Calculated properties

At the DFT-PBEsol level, orthorhombic Be2SnZn2Se5 (space group Imm2) shows a formation energy of -0.6 eV/atom. According to DFT-r2SCAN, rhombohedral CaY2P (space group R-3m) has a formation energy of -0.9 eV/atom. According to MACE-MPA-0+D3(BJ) (machine-learned potential), orthorhombic GaAlTe3 (space group Cmc21) has a formation energy of -0.3 eV/atom. At the DFT (LDA) level, monoclinic GaBi3SeTe5 (space group Pm) (remark: doubtful: it includes the strain energy of another functional's geometry) shows a formation energy of -0.2 eV/atom. According to PET-OMAD-S (machine-learned potential), Mg3Cu2Pb (space group P4/mmm) has a formation energy of -0.1 eV/atom. At the DFT-r2SCAN level, monoclinic CaPdF5 (space group C2/c) shows a formation energy of -2.6 eV/atom. According to DFT-HSE06, Sr2AuZn (space group R3m) has a formation energy of -0.4 eV/atom. At the DFT-HSE06 level, tetragonal Sr4CuAu (space group P4/mmm) (remark: doubtful: it includes the strain energy of another functional's geometry) shows a formation energy of -0.2 eV/atom. According to PBEsol+SOC, tetragonal Al4NPAs2 (space group P-42m) (remark: doubtful: it includes the strain energy of another functional's geometry) has a formation energy of -0.5 eV/atom. According to DFT-r2SCAN, Cd5OTe4 (space group I-4m2) has a formation energy of -0.6 eV/atom. At the DFT-PBEsol level, tetragonal CuScCl4 (space group I-4) shows a formation energy of -1.5 eV/atom. According to DFT-HSE06, RuO2 (space group Pa-3) has a formation energy of -0.9 eV/atom. In the lab, RuO2 (tetragonal, P42/mnm) shows a formation enthalpy of -305 kJ/mol (298 K).